Compound & Symmetry & System & Functional & Lowest q = 0 optical phonon frequency ν$_{opt}$ (minus sign if imaginary) [1/cm] \\
\hline
IrPt$_2$Ni & Pmmm, #47 & - & PET-OMat-S (machine-learned potential) & 89.46 \\
PtPdSe$_4$ & P2$_1$/c, #14 & +4.5% biaxial (001) strain at constant perpendicular cell length & r2SCAN+rVV10 & 11.77 \\